When Co incorporated on the Ni sublattice (4-fold site) in Sr$_{2}$IrNi$_{3}$Sn$_{4}$ intermetallic (P$\bar{4}$m2) (on 1 of 12 sublattice sites) is calculated with r2SCAN, the a-axis length is 4.434 Å, the cell parameter along the c axis is 10.67 Å, the average bond length at the dopant site (4 nearest neighbors) is 2.605 Å and the volume change per atom is -0.294 %.

We ran r2SCAN on Bi substituting for Te (site 1 of 4) in HgZn3Te4 (Pm) (1 in 16) and found that its a-axis length is 7.271 Å, its b-axis length is 4.367 Å, its cell parameter along the c axis is 7.624 Å, its average bond length at the dopant site (4 nearest neighbors) is 2.664 Å and its volume change per atom is 0.261 %.

We ran r2SCAN on Pt incorporated on the Zn sublattice in kesterite-type Cu$_{2}$ZnGeTe$_{4}$ (on 1 of 4 sublattice sites) and found that its a-axis length is 6.001 Å, its cell parameter along the c axis is 12.02 Å, its average bond length at the dopant site (4 nearest neighbors) is 2.592 Å and its volume change per atom is -0.458 %.

We ran PBEsol on MgIn4Ga4 (I4/mmm) and found that its a-axis length is 9.068 Å, its cell parameter along the c axis is 4.724 Å, its density ρ is 6.518 g cm⁻³, its mean distance to the closest neighbouring atom is 2.917 Å and its min. internuclear distance is 2.784 Å.

When C substituting for As (site 3 of 4) in InGa2As3 (Pmm2) (8.33% C) is calculated with r2SCAN, the a-axis length is 4.018 Å, the b-axis length is 12.14 Å, the cell parameter along the c axis is 5.748 Å, the average bond length at the dopant site (4 nearest neighbors) is 2.060 Å and the volume change per atom is -4.996 %.

When Zr2Pd2Cu2GaAl (P-4m2) is calculated with r2SCAN, the a-axis length is 4.450 Å, the cell parameter along the c axis is 6.369 Å, the density ρ is 8.152 g cm⁻³, the mean distance to the closest neighbouring atom is 2.728 Å and the mean interatomic distance between aluminum and its 8 nearest neighbouring atoms is 2.722 Å.

We ran r2SCAN on Si incorporated on the P sublattice (site 3 of 4) in ordered InP$_{0.5}$As$_{0.25}$Sb$_{0.25}$ (Cm) (on 1 of 8 sublattice sites) and found that its a-axis length is 28.50 Å, its b-axis length is 4.293 Å, its cell parameter along the c axis is 7.540 Å, its average bond length at the dopant site (4 nearest neighbors) is 2.569 Å and its volume change per atom is 0.391 %.

When Mo$_{3}$Cr intermetallic (P4/mmm) is calculated with r2SCAN, the a-axis length is 3.083 Å, the cell parameter along the c axis is 6.158 Å, the density ρ is 9.641 g cm⁻³, the mean distance to the closest neighbouring atom is 2.654 Å and the min. internuclear distance is 2.638 Å.